Task: estimate the r²SCAN+DMFT on the frontier bands at 600 K, paramagnetic result for MoAsO4 (P21/c).
Answer: gap of the paramagnet by DMFT on the frontier bands 1.8 eV and lasting local moment by DMFT on the frontier bands 1 μB

Q: What does r²SCAN+DMFT on the frontier bands at 600 K, paramagnetic give for AlVO3 (R-3)?
A: The gap of the paramagnet by DMFT on the frontier bands is 2.8 eV and the lasting local moment by DMFT on the frontier bands is 2 μB.

Task: estimate the r²SCAN+DMFT on the frontier bands at 600 K, paramagnetic result for AcVO3 (Imma) (bands: r2scan, kelvin: 600).
Answer: gap of the paramagnet by DMFT on the frontier bands 1.3 eV and lasting local moment by DMFT on the frontier bands 2 μB

Task: estimate the r²SCAN+DMFT on the frontier bands at 600 K, paramagnetic result for Ca2VO4 (Pbca) (bands: r2scan, kelvin: 600).
Answer: gap of the paramagnet by DMFT on the frontier bands 1.6 eV and lasting local moment by DMFT on the frontier bands 1 μB